Computed values

When orthorhombic FeZn3O4 in Amm2 (FM configuration) is calculated with DFT-LDA, the magnetization M is 0.52 μB per atom.

When tetragonal KHg4Bi3 in P4/mmm is calculated with PET-OMat-S (machine-learned potential), the elastic tensor component C44 is 3.09 GPa, the ν_VRH is 0.431, the polycrystalline longitudinal elastic wave velocity vl is 2.031 km s⁻¹, the aggregate shear-wave velocity VS is 0.707 km s⁻¹ and the Debye characteristic temperature from elastic data is 73.76 K.

When hexagonal MgSnSSe in P63mc is calculated with rev-vdW-DF2, the onset of the high-absorption region (α ≥ 10/μm) is 2.197 eV, the reflectance at 589 nm is 33.23 %, the refractive index n (λ = 589 nm) is 3.694, the k at 589 nm is 0.309, the refractive index n (λ = 193 nm) is 1.638 and the k at 193 nm is 1.711.

We ran r²SCAN on orthorhombic LaFeSe3 in Pnma (ferromagnetic (010) planes stacked antiferromagnetically) and found that its N(E) within ~0.4 eV of EF is 0.448 states/eV per atom, its highest spin moment of any atom is 3.614 μ_B and its E − EFM (reference started ferromagnetic) is -48.50 meV per Fe atom.